Calculated properties

According to LDA, WMoSe2Te2 in Cm (-2.4% uniaxial strain along [010]) (remark: doubtful) has a hole mass (harmonic mean over directions) of 1.798 m_e.

At the PBE level, CdMgZn2Se4 in P-42m (+1.6% biaxial strain in the (110) plane) shows a hole mass (harmonic mean over directions) of 0.268 m_e, an energy relative to the unstrained cell of 3.511 meV/atom and a mean in-plane stress, positive in tension of 1.438 GPa.

At the GFN1-xTB (tight binding) level, ordered WS$_{0.25}$Se$_{1.75}$ in Pm, no. 6 ((001) in-plane biaxial strain of +1%) shows a hole mass (harmonic mean over directions) of 0.724 m_e, an energy relative to the unstrained cell of 2.352 meV/atom and a mean in-plane stress, positive in tension of 1.991 GPa.

At the GFN1-xTB (tight binding) level, ordered Sn$_{0.25}$Si$_{0.75}$C in P$\bar{4}$3m, no. 215 (+1.6% strain applied along the [111] axis) (remark: doubtful) shows a hole mass (harmonic mean over directions) of 1.047 m_e.

At the LDA level, AlBN$_2$ in Pmm2, no. 25 (under 3 GPa pressure) (remark: doubtful) shows a hole mass (harmonic mean over directions) of 1.079 m_e.

According to WC, Sc2HfO5 in Cmc21 (-2.4% uniaxial strain along [100]) (remark: doubtful) has a hole mass (harmonic mean over directions) of 1.201 m_e.

According to PBE, InGa$_2$P$_3$ in Cm, no. 8 (+0.75% strain applied along the [100] axis) has a hole mass (harmonic mean over directions) of 0.247 m_e.

According to GLLB-SC, zinc-blende GaP in F$\bar{4}$3m, no. 216 has a hole mass (harmonic mean over directions) of 0.243 m_e. Measurements on it find a hole mass of 0.67 m_e (300 K).

According to r2SCAN+rVV10, Ga$_5$AlN$_6$ in R3, no. 146 has a hole mass (harmonic mean over directions) of 0.494 m_e.

According to PBEsol, YSc$_3$AlInN$_6$ in Pmm2, no. 25 (-1.6% strain applied along the [100] axis) has a hole mass (harmonic mean over directions) of 0.577 m_e, an energy relative to the unstrained cell of 3.605 meV/atom and a uniaxial stress, positive in tension of -6.115 GPa.

At the PBE level, tetragonal Al2LuO6Y in P4/mmm, no. 123 shows a hole mass (harmonic mean over directions) of 0.739 m_e.

At the revTPSS level, Li$_2$BiNbO$_6$ in Fm$\bar{3}$m, no. 225 (in the unit cell of Li$_2$TaNbO$_6$) (remark: doubtful) shows a hole mass (harmonic mean over directions) of 1.484 m_e.